TiNbW4N6 [Pmm2], neutral Ti vacancy, 48-atom cell | vdW-DF3-opt1 | density of states within about 0.4 eV of the Fermi level: 0.368 states/eV per atom
C1 N1 Nb1 Zr1 [Pmm2, orthorhombic], neutral zirconium vacancy defect (next to 4 C and 2 N), calculated in a cell of 32 atoms | MS1 | density of states within about 0.4 eV of the Fermi level: 0.290 states/eV per atom
γ′-Pt3Al, gallium-on-aluminum substitution, 1 in every 8 substituted | mBEEF | density of states within about 0.4 eV of the Fermi level: 0.552 states/eV per atom
Bi2 Hf3 P2 Zr1 [P3m1, trigonal], antimony-on-bismuth substitution (next to 6 Hf), 25% Sb substitution | DFT-HSE06 | density of states within about 0.4 eV of the Fermi level: 0.241 states/eV per atom
ScAl2Si [I-4m2] | HSE12 | density of states within about 0.4 eV of the Fermi level: 0.269 states/eV per atom
MnNi3S4 [P-43m], N substituting for S, 1 in 16 | DFT-r2SCAN | density of states within about 0.4 eV of the Fermi level: 0.574 states/eV per atom
Y8Ge3PS4 [R-3m], neutral S vacancy (site 1 of 2), 32-atom cell | TM | density of states within about 0.4 eV of the Fermi level: 0.300 states/eV per atom
Mo4 Nb3 Ta3 W4 [Cmmm, orthorhombic] | DFT-r2SCAN | density of states within about 0.4 eV of the Fermi level: 0.610 states/eV per atom | energy of mixing from Ta3W2Mo2 and Nb3W2Mo2 in the Fmmm structure: 0.341 meV/atom
A15 V3Ni, bismuth-on-vanadium substitution, 1 in every 24 substituted | r2SCAN+SOC | density of states within about 0.4 eV of the Fermi level: 1.179 states/eV per atom
SnGe11 [R3], P substituting for Ge (site 2 of 7), 1 in 44 | HISS | density of states within about 0.4 eV of the Fermi level: 0.145 states/eV per atom
Fe1 Ge2 Ru1 Sr1 [I-4m2, tetragonal], neutral iron vacancy defect, calculated in a cell of 25 atoms | DFT-r2SCAN | density of states within about 0.4 eV of the Fermi level: 0.489 states/eV per atom | spin polarisation near the Fermi level: -16.68 % | net spin moment of the cell: 9.34 μB | largest spin moment on one atom: 2.710 μB
P1 Pd1 Ti1 [Pnma, orthorhombic] | DFT-PBEsol | density of states within about 0.4 eV of the Fermi level: 0.737 states/eV per atom | shear modulus (Hill average): 72.94 GPa | Young's modulus (Hill average): 194.3 GPa | Poisson's ratio (Hill average): 0.332 | longitudinal speed of sound in a polycrystal: 6.279 km/s | transverse speed of sound in a polycrystal: 3.151 km/s
C5 Ta2 V1 W2 [I4/mmm, tetragonal], neutral oxygen interstitial defect, calculated in a cell of 50 atoms | HSE12s (remark: doubtful: the cells may differ in a second way, such as a distortion that only some of them made, so their differences needn't come from the stated change) | density of states within about 0.4 eV of the Fermi level: 0.320 states/eV per atom
Au2 Nb3 [I4/mmm, tetragonal], copper-on-gold substitution, 1 in every 10 substituted | DFT-PBEsol | density of states within about 0.4 eV of the Fermi level: 0.644 states/eV per atom
Ag1 Au1 In3 Pd1 Y3 [P3, trigonal], neutral indium antisite on the yttrium site, calculated in a cell of 27 atoms | r2SCAN+D3(BJ)-ATM+SOC | density of states within about 0.4 eV of the Fermi level: 0.410 states/eV per atom
Ni3MoAl2B4 [Cm] | DFT-PBEsol | density of states within about 0.4 eV of the Fermi level: 0.324 states/eV per atom | energy of mixing from Ni2AlB2 and Mo2AlB2 in the Cmmm structure: 61.86 meV/atom
Al1 Cu1 Mg14 [P-6m2, hexagonal], neutral magnesium vacancy defect (next to 2 Al and 10 Mg), calculated in a cell of 48 atoms | MS0 | density of states within about 0.4 eV of the Fermi level: 0.328 states/eV per atom
Ba1 Ge1 Pd1 Si2 [I4mm, tetragonal] | DFT-PBEsol | density of states within about 0.4 eV of the Fermi level: 0.340 states/eV per atom
Ga1 In4 Mg5 [P4/mmm, tetragonal], neutral gallium vacancy defect, calculated in a cell of 40 atoms | DFT-r2SCAN | density of states within about 0.4 eV of the Fermi level: 0.382 states/eV per atom
HfTiN2 [P63/mmc], neutral Ti-on-Hf antisite, 32-atom cell | r2SCAN+SOC | density of states within about 0.4 eV of the Fermi level: 0.179 states/eV per atom
Cu1 Li14 Mn1 O9 [P3, trigonal] | DFT-r2SCAN | density of states within about 0.4 eV of the Fermi level: 0.290 states/eV per atom | spin polarisation near the Fermi level: -5.81 % | largest spin moment on one atom: 3.601 μB
Pd1 Sr6 Zn1 [P-31c, trigonal], nickel-on-palladium substitution, 1 in every 4 substituted | DFT-r2SCAN | density of states within about 0.4 eV of the Fermi level: 0.885 states/eV per atom
D022 NbPd3 [I4/mmm, tetragonal], germanium-on-palladium substitution (site 1 of 2), 3.7% Ge substitution | DFT-PBEsol | density of states within about 0.4 eV of the Fermi level: 0.495 states/eV per atom
Ge3 Ni5 [P63/mcm, hexagonal], silicon-on-germanium substitution, 1 in every 12 substituted | DFT-PBEsol | density of states within about 0.4 eV of the Fermi level: 0.402 states/eV per atom
Ba1 Pd6 Sb4 [P-6m2, hexagonal], germanium-on-antimony substitution (9-fold site), 1 in every 12 substituted | DFT-PBEsol | density of states within about 0.4 eV of the Fermi level: 0.484 states/eV per atom
Cu1 Se4 Ta4 Te4 [F-43m, cubic] | DFT-r2SCAN | density of states within about 0.4 eV of the Fermi level: 0.689 states/eV per atom
B1 indium monoarsenide, tellurium-on-arsenic substitution, 1 in every 16 substituted | PBEsol+D3 (remark: doubtful) | density of states within about 0.4 eV of the Fermi level: 0.553 states/eV per atom
La6 Rh1 Te2 [P-62m, hexagonal] | DFT-r2SCAN | density of states within about 0.4 eV of the Fermi level: 0.982 states/eV per atom
In2 Mg1 Rh3 [P4/mmm, tetragonal] | DFT-r2SCAN | density of states within about 0.4 eV of the Fermi level: 0.271 states/eV per atom
Cr1 Zn6 [I4/mmm, tetragonal], gold-on-zinc substitution (site 1 of 2), 1 in every 24 substituted | DFT-HSE06 | density of states within about 0.4 eV of the Fermi level: 0.298 states/eV per atom | spin polarisation near the Fermi level: -0.40 % | net spin moment of the cell: 0.343 μB | largest spin moment on one atom: 3.706 μB
Ir15SbSi20 [Cm] | SCAN+rVV10 | density of states within about 0.4 eV of the Fermi level: 0.191 states/eV per atom
2H-niobium(IV) sulfide, rhenium-on-niobium substitution, 25% Re substitution | vdW-DF2 | density of states within about 0.4 eV of the Fermi level: 0.701 states/eV per atom